Ni2Pd2Au3In2 (space group P-1), ordered P-1 structure with 57% unlike-atom pairs by r2SCAN+rVV10 (remark: doubtful: it includes the strain energy of another functional's geometry) -> ΔE relative to the Cm configuration -4.924 meV atom⁻¹